{"formula": "half-Heusler TiNiSb", "case": "Cu_Ni center, 1 in 8", "xc": "TM", "N(E) within ~0.4 eV of EF [states/eV per atom]": 1.149}
{"formula": "YbAuIn2", "sg": "Cmcm, orthorhombic", "xc": "AM05", "N(E) within ~0.4 eV of EF [states/eV per atom]": 0.330}
{"formula": "HfTi2VSi8", "sg": "P1, triclinic", "case": "v_Si⁰ center (next to 2 Hf, 2 Si and 4 Ti), 36-atom cell", "xc": "HSE06", "N(E) within ~0.4 eV of EF [states/eV per atom]": 0.252}
{"formula": "Mg5Au3", "sg": "I4/mcm, tetragonal", "case": "Zn_Au center (next to 10 Mg), 16.7% Zn", "xc": "PBEsol+D3(BJ)", "remark": "doubtful", "N(E) within ~0.4 eV of EF [states/eV per atom]": 0.243}
{"formula": "Ni6Ga8Al", "sg": "R-3", "case": "Zn substituting for Ga (6-fold site), 1 in 16", "xc": "r²SCAN+rVV10", "N(E) within ~0.4 eV of EF [states/eV per atom]": 0.275}
{"formula": "Mg2LaAs2", "sg": "P-3m1, trigonal", "case": "Sr_La center, 1 in 9", "xc": "LDA", "N(E) within ~0.4 eV of EF [states/eV per atom]": 0.358}
{"formula": "SrCo2GeN", "sg": "Cmcm, orthorhombic", "case": "Co_Ge⁰ center, 30-atom cell", "xc": "PBEsol", "N(E) within ~0.4 eV of EF [states/eV per atom]": 0.666, "spin polarization near the Fermi level [%]": -2.55, "M_tot per cell [μB]": 3.811, "maximum spin magnetic moment on a single atom [μB]": 1.843}
{"formula": "CoAg2Al2", "sg": "I4mm, tetragonal", "case": "In_Al center (12-fold site), 1 in 10", "xc": "HSE06", "N(E) within ~0.4 eV of EF [states/eV per atom]": 0.229, "spin polarization near the Fermi level [%]": -19.13, "M_tot per cell [μB]": 7.687, "maximum spin magnetic moment on a single atom [μB]": 1.686}
{"formula": "Ir3Zn2", "sg": "R-3m, rhombohedral", "case": "Au_Zn center, 1 in 14", "xc": "LDA", "N(E) within ~0.4 eV of EF [states/eV per atom]": 0.741}
{"formula": "YSc2Zn", "sg": "P4/mmm, tetragonal", "case": "Ni_Zn center, 1 in 8", "xc": "LDA", "N(E) within ~0.4 eV of EF [states/eV per atom]": 1.341}
{"formula": "Zr3MoAl2N2", "sg": "P3m1, trigonal", "xc": "r2SCAN", "N(E) within ~0.4 eV of EF [states/eV per atom]": 0.416}
{"formula": "Nb8CN4", "sg": "P4/mmm", "case": "P substituting for N, 25% P", "xc": "MVS", "N(E) within ~0.4 eV of EF [states/eV per atom]": 0.620}
{"formula": "NbWMoS6", "sg": "P3m1, trigonal", "case": "Se_S center (site 1 of 6), 1 in 24", "xc": "vdW-DF2", "N(E) within ~0.4 eV of EF [states/eV per atom]": 0.263}
{"formula": "BeCu", "sg": "Pm-3m, cubic", "xc": "r2SCAN", "N(E) within ~0.4 eV of EF [states/eV per atom]": 0.248}
{"formula": "Ca4CuGa", "sg": "I422, tetragonal", "xc": "AM05", "N(E) within ~0.4 eV of EF [states/eV per atom]": 0.886}
{"formula": "ordered Sr2Sb0.5As0.5", "sg": "P4/mmm, tetragonal", "xc": "HSE06", "N(E) within ~0.4 eV of EF [states/eV per atom]": 0.420}
{"formula": "La2Cu2O5", "sg": "Cm", "case": "N substituting for O (5-fold site), 1 in 20", "xc": "PBEsol", "N(E) within ~0.4 eV of EF [states/eV per atom]": 0.431, "spin polarization near the Fermi level [%]": -19.15, "M_tot per cell [μB]": 2.773, "maximum spin magnetic moment on a single atom [μB]": 0.371}
{"formula": "Pt2Ge", "sg": "P31m", "case": "Ga substituting for Pt (11-fold site), 1 in 18", "xc": "HSE06", "N(E) within ~0.4 eV of EF [states/eV per atom]": 0.145}
{"formula": "D019 Co3Pt", "case": "V_Pt⁰ center, 24-atom cell", "xc": "PBEsol", "N(E) within ~0.4 eV of EF [states/eV per atom]": 0.939, "spin polarization near the Fermi level [%]": -58.45, "M_tot per cell [μB]": 33.41, "maximum spin magnetic moment on a single atom [μB]": 1.842}
{"formula": "Ti2Nb2CN3", "sg": "P4/mmm, tetragonal", "xc": "mBEEF", "N(E) within ~0.4 eV of EF [states/eV per atom]": 0.433}
{"formula": "ZrNbB2", "sg": "C2, monoclinic", "case": "Ga_B center (9-fold site), 1 in 14", "xc": "PBEsol", "N(E) within ~0.4 eV of EF [states/eV per atom]": 0.427}
{"formula": "Ir2AgZn9", "sg": "P4/mmm", "case": "Ni substituting for Zn (site 1 of 4), 1 in 36", "xc": "r²SCAN+rVV10", "N(E) within ~0.4 eV of EF [states/eV per atom]": 0.285}
{"formula": "NbV2C2", "sg": "R-3m, rhombohedral", "xc": "r2SCAN", "N(E) within ~0.4 eV of EF [states/eV per atom]": 0.513}
{"formula": "Mg6CuGa", "sg": "Amm2, orthorhombic", "case": "Mn_Mg center (site 2 of 4), 1 in 24", "xc": "LDA", "N(E) within ~0.4 eV of EF [states/eV per atom]": 0.375, "spin polarization near the Fermi level [%]": -12.15, "M_tot per cell [μB]": 3.356, "maximum spin magnetic moment on a single atom [μB]": 3.555}
{"formula": "ScZr3O", "sg": "Pm-3m, cubic", "case": "Bi_Sc center, 1 in 8", "xc": "LDA", "N(E) within ~0.4 eV of EF [states/eV per atom]": 1.014}
{"formula": "Mn2FeSn", "sg": "F-43m, cubic", "case": "V_Fe⁰ center, 32-atom cell", "xc": "PBEsol", "remark": "doubtful", "N(E) within ~0.4 eV of EF [states/eV per atom]": 0.750, "spin polarization near the Fermi level [%]": 54.39, "M_tot per cell [μB]": 14.11, "maximum spin magnetic moment on a single atom [μB]": 2.963}
{"formula": "ordered ScAs0.5Sb0.5", "sg": "P4/mmm, tetragonal", "case": "Bi_As center, 1 in 8", "xc": "r²SCAN+rVV10", "N(E) within ~0.4 eV of EF [states/eV per atom]": 0.149}
{"formula": "beta-ZrSi", "sg": "Cmcm", "case": "Cd substituting for Zr, 8.33% Cd", "xc": "vdW-DF2", "N(E) within ~0.4 eV of EF [states/eV per atom]": 0.453}
{"formula": "ZrWMo2S8", "sg": "P3m1", "xc": "LDA", "N(E) within ~0.4 eV of EF [states/eV per atom]": 0.151}
{"formula": "ScTaAl4", "sg": "F-43m", "xc": "LDA", "N(E) within ~0.4 eV of EF [states/eV per atom]": 0.326}
{"formula": "Ta8Cr", "sg": "I4/mmm", "xc": "TM", "N(E) within ~0.4 eV of EF [states/eV per atom]": 1.254}
{"formula": "Ti4Ni3", "sg": "R-3", "xc": "PBEsol", "N(E) within ~0.4 eV of EF [states/eV per atom]": 1.328}